Computed values

transition-state theory on optB88-vdW//r2SCAN+rVV10 gives the reaction [C6H5O]* + MoCl5 → Cl* + [C6H5O]MoCl4 at a full inhibitor layer of phenol (bound by phenol + OH* → C6H5O* + H2O; 4.1 per nm²), less one molecule per cell, on a-SiO₂ (4.1 OH/nm²) (1.45 nm² periodic slab, gas held at 10 Pa) (remark: not checked against measurements; an unconfirmed saddle; one patch of a glass that a learned potential made; the slab has a lower form; with estimated vibrations) a kB T² d ln k/dT for the reaction from the adsorbed state at 400 °C of 1.49 eV, a log10 k_fwd (k_fwd in s⁻¹, adsorbed reactant) at 400 °C of 0.2, a log10(k_−1/s⁻¹) for the reverse step at 400 °C of 2.7 and a decadic logarithm of the reaction probability per incident molecule at 400 °C of -10.9.
transition-state theory on optB88-vdW//r2SCAN+rVV10 predicts that the reaction O-H* + Ru(chd)(CO)3 → O-Ru(CO)3(chd·H)* (Ru(chd)(CO)3 = tricarbonyl(1,3-cyclohexadiene)ruthenium) on native-oxide model for ruthenium consisting of a disordered RuO₂ layer on Ru(0001) with 3.8 OH per square nanometre (1.57 nm² periodic slab, gas held at 10 Pa) (remark: r2SCAN+rVV10 missed its lab check on sticking probabilities; a lower, reacted state exists; its electronic state is in doubt; one patch of a glass that a learned potential made; other bonds change too; the product can fall back, so it assumes a further step that takes 1 s; with estimated vibrations) has a common logarithm of the net per-site reaction rate in s⁻¹ at 150 °C, competition from other reactions ignored of -8.8, a common logarithm of the net per-site reaction rate in s⁻¹ at 250 °C, competition from other reactions ignored of -9.3, a common logarithm of the net per-site reaction rate in s⁻¹ at 350 °C, competition from other reactions ignored of -10.4 and a common logarithm of the net per-site reaction rate in s⁻¹ at 450 °C, competition from other reactions ignored of -11.1.
transition-state theory on optB88-vdW//r2SCAN+rVV10 predicts that the reaction HfCl4 → HfCl3* + Cl* at a full inhibitor layer of bis(dimethylamino)dimethylsilane (bound by SiMe2(NMe2)2 → SiC4H12N* + C2H6N*; 1.3 per nm²) on pristine W(110) (1.48 nm² periodic slab, gas held at 10 Pa) (remark: not checked against measurements; from a constrained structure, not a true saddle; the inhibitors move aside, over an unknown barrier; the top may be a constrained point on the way into the layer; with estimated vibrations) has a kB T² d ln k/dT for the reaction from the adsorbed state at 250 °C of 0.22 eV.
transition-state theory on rev-vdW-DF2//r2SCAN+rVV10 gives the reaction AlCl3 → AlCl2* + Cl* at a full inhibitor layer of (dimethylamino)trimethylsilane (bound by SiMe3(NMe2) → SiC5H14N* + ½ H2; 2.0 per nm²) on pristine Mo(110) (1.54 nm² periodic slab, gas held at 10 Pa) (remark: not checked against measurements; a higher saddle may lie on the way; other bonds change too; the inhibitors move aside, over an unknown barrier; with estimated vibrations) a log10(k_−1/s⁻¹) for the reverse step at 250 °C of 6.2.
transition-state theory on optB88-vdW//r2SCAN+rVV10 gives dicarbonyl(cyclopentadienyl)cobalt adsorbed on a full inhibitor layer of butanethiol (bound by BuSH → C4H9S* + ½ H2; 6.1 per nm²) on bare Cu(111) (1.48 nm² cell) (remark: not checked against measurements; with estimated vibrations) a log10 of the molecular desorption rate constant in s⁻¹ at 150 °C of 12.3.
optB88-vdW//r2SCAN+rVV10 gives the reaction Hf(NMe2)4 → C8H23HfN4* + H* (by C-H scission; Hf(NMe2)4 = tetrakis(dimethylamido)hafnium) at a full inhibitor layer of butyltrihydroxysilane (bound by Si(nBu)(OH)3 → SiC4H11O3* + ½ H2; 5.1 per nm²) on pristine Ru(0001) (1.57 nm² of surface per supercell) (remark: not checked against measurements; from a constrained structure, not a true saddle) a transition-state energy relative to the separated reactants of 6.36 eV, an activation barrier from the adsorbed state of 7.23 eV and an ETS(inhibited) − ETS(uninhibited), each at its best site of 9.09 eV.
optB88-vdW//r2SCAN+rVV10 predicts that the reaction [C4H9S]* + NiCp2 → C5H5* + [C4H9S]Ni(C5H5) (NiCp2 = bis(cyclopentadienyl)nickel) at a full inhibitor layer of butanethiol (bound by BuSH → C4H9S* + ½ H2; 5.6 per nm²), less one molecule per cell, on bare TiN(100) (1.78 nm² cell) (remark: not checked against measurements; from a constrained structure, not a true saddle; the reference layer relaxed to a lower form) has a transition-state energy relative to the separated reactants of 3.55 eV and an activation barrier from the adsorbed state of 4.21 eV.
transition-state theory on rev-vdW-DF2//r2SCAN+rVV10 gives the reaction Hf(NMe2)4 → HfC8H24N4(H)* (in which the surface's O-H bond parts, with what it took from the surface in brackets; Hf(NMe2)4 = tetrakis(dimethylamido)hafnium) at a full inhibitor layer of butyltrihydroxysilane (bound by Si(nBu)(OH)3 + OH* → SiC4H11O3* + H2O; 4.2 per nm²), less one molecule per cell, on a-HfO₂ (6.7 OH/nm²) (1.19 nm² periodic slab, gas held at 10 Pa) (remark: not checked against measurements; from a constrained structure, not a true saddle; one patch of a glass that a learned potential made; the reference layer relaxed to a lower form; with estimated vibrations) a log10 k_fwd (k_fwd in s⁻¹, adsorbed reactant) at 250 °C of 6.1.
transition-state theory on r2SCAN+rVV10 gives the reaction N-H* + Cu(dmap)2 → N-Cu(dmap)* + Hdmap (Cu(dmap)2 = bis(1-dimethylamino-2-propoxo)copper) on amorphous Si3N4 with 4.3 NH2 and 4.3 NH per nm² (2.33 nm² cell, gas at 10 Pa) (remark: this method missed its lab check on sticking probabilities; its edge-sharing tetrahedra may be unusually reactive; one patch of a glass that a learned potential made; the slab has a lower form) a kB T² d ln k/dT for the reaction from the adsorbed state at 250 °C of 0.68 eV, a log10 of the prefactor of the reaction from the adsorbed state in s⁻¹ at 250 °C of 11.7, a log10 k_fwd (k_fwd in s⁻¹, adsorbed reactant) at 250 °C of 5.2, a log10(k_−1/s⁻¹) for the reverse step at 250 °C of 11.3 and a decadic logarithm of the reaction probability per incident molecule at 250 °C of -2.2.
optB88-vdW//r2SCAN+rVV10 gives a full inhibitor layer of aniline (bound by aniline → C6H6N* + H*, opening a bond of the surface) on Si₀.₅Ge₀.₅(100) terminated with OH on the Si atom and H on the Ge atom of every dimer, on alternate sides of the row (grafting density 3.3 molecules/nm², 1.22 nm² simulation cell) (remark: r2SCAN+rVV10 missed its lab check on layers' densities and losses; this layer may not form) a mean reaction energy per molecule of -0.69 eV.
transition-state theory on optB88-vdW//r2SCAN+rVV10 predicts that the reaction C2H5O* → C2H5* + O* at a full inhibitor layer of ethanol (bound by EtOH → C2H5O* + ½ H2; 5.4 per nm²) on pristine Co(0001) (1.47 nm² of surface per supercell) (remark: r2SCAN+rVV10 missed its lab check on layers' densities and losses; the loss may only thin the layer; the product can fall back, so it assumes a further step that takes 1 s; the products may lie far above their lowest places; with estimated vibrations) has a common logarithm of the net per-site reaction rate in s⁻¹ at 150 °C, competition from other reactions ignored of -3.4, a common logarithm of the net per-site reaction rate in s⁻¹ at 250 °C, competition from other reactions ignored of -2.8, a common logarithm of the net per-site reaction rate in s⁻¹ at 350 °C, competition from other reactions ignored of -2.4 and a common logarithm of the net per-site reaction rate in s⁻¹ at 450 °C, competition from other reactions ignored of -2.1.